{"formula": "Mo(110), with half a layer of O in threefold hollows (2×1)", "case": "C atom (bonded to 2 H and C, and to 2 Mo of the surface) of intact adsorbed C2H4, coverage 0.89 per nm²", "xc": "PBEsol ΔSCF on r2SCAN+rVV10 geometries", "remark": "not checked against measurements; a bond of the surface opens", "C 1s CLS (reference: C bonded to 2 H and C in C2H4 gas, adsorbate-free surface WF added) [eV]": -1.88}